Simulation summary

the reaction Rh(MeCp)(chd)(g) + 6 NH3(g) → Rh(s) + C6H6(g) + 6 HCN(g) + 21/2 H2(g), chd: 1,3-cyclohexadiene by r2SCAN+rVV10//rev-vdW-DF2 (remark: this method missed its lab check, putting depositions too far uphill) -> electronic reaction energy ΔE_r 14.10 eV, Gibbs free energy of reaction at 200 °C and 1 bar partial pressure of each gas 4.95 eV, Gibbs free energy of reaction at 300 °C and 1 bar partial pressure of each gas 3.54 eV, Gibbs free energy of reaction at 400 °C and 1 bar partial pressure of each gas 2.11 eV
bare (10-10)-oriented GaN surface, recoil ejection of Ga from the surface, kick along the outward normal to the Ga atom, which has 3 Ga-N bonds to the surface and lies 0.26 Å below the highest atom, 0.99 nm² cell at 0 K, one trajectory after a recoil of 10.3 eV by r2SCAN molecular dynamics -> potential energy change at 98.93 fs 7.39 eV, potential energy change at 121.38 fs 8.32 eV, potential energy change at 146.64 fs 8.36 eV
diamond cubic silicon (Fd-3m, No. 227), sulfur on a lattice site, neutral, 1e20 defects/cm³ by HSE06 (partly with r2SCAN force constants) + T-matrix and Boltzmann transport (remark: the same calculation in r2SCAN missed its lab check; rough, as its electronic state depends on the k-points; the force constants are rough) -> lattice thermal conductivity κ_L at 200 K 82.6 W/(m·K), lattice thermal conductivity κ_L at 400 K 49.8 W/(m·K), lattice thermal conductivity κ_L at 600 K 36.8 W/(m·K)
Zn2SnO4 (P4122) with Zr/(Zr+Zn) = 3.12% (7.7×10²⁰ cm⁻³), periodic array of neutral dopants, site beside 6 O, at the undoped r2SCAN lattice, site symmetry 2, no spin-orbit coupling by DFT (r2SCAN) (remark: the same calculation in HSE06 missed its lab check; another form is close in energy, and other methods may prefer it) -> optical effective mass along the c axis (undoped host, rigid bands, same electron concentration) 0.465 m_0, optical effective mass normal to c of the undoped host at the same electron density in the rigid-band approximation 0.474 m_0